Task: estimate the HSE06 result for interstitial C next to interstitial H in diamond cubic Si in Fd-3m (net spin 0 μB at charge +1 and 1 μB at charge 0).
Answer: mass-weighted displacement ΔQ between the charge states (+1/0) 1.98 amu^½ Å and largest displacement of an atom between the charge states (+1/0) 0.34 Å